Calculated properties

| compound | symmetry | theory | mean atomic volume [A^3/atom] |
|---|---|---|---|
| monoclinic Zn4Hg2Se2TeS3 | C2 | r2SCAN | 24.1 |
| Ta2WMo3 | Amm2 | EAM (force field) | 16.4 |